First-principles data

## ZrV2N3 (I4/mmm)
SevenNet-0 (machine-learned potential) results
volume: 10.1 Å³ per atom

## ZrTa2NbN4 (Cmmm), at 3 GPa
r²SCAN results
volume: 10.9 Å³ per atom

## AuSn2Sb2 (C222), -2.25% [100] uniaxial strain
r²SCAN results
volume: 26.3 Å³ per atom

## B2Al3As3Sb2 (R3m)
MACE-MPA-0 (machine-learned potential) results
volume: 21.6 Å³ per atom